Computed values

Crystal & Case & Method & Remark & Result \\
\hline
added aluminum atom in amorphous SiOₓ at x = 1.75 & charge state +1, ground-state site in each structural model, averaged over models & r²SCAN & the glass is a bond-switching model & total magnetic moment 0 μ_B \\
P substituting for Al at the Σ9 (221)[1-10] symmetric tilt grain boundary in CsCl-type NiAl & 1.35 solute atoms per nm² & LAK + Landauer transport & the same calculation in r2SCAN missed its lab check on pure metals' clean boundaries; a lower structure may exist; may not be converged & Δγ$_{GB}$ (specific resistance change from the clean GB) -0.070 fΩ m²; RA product 1.11 fΩ m²; average reflection probability R 53.9 %; Landauer conductance per unit area 0.4878 ×10¹⁵ S/m² \\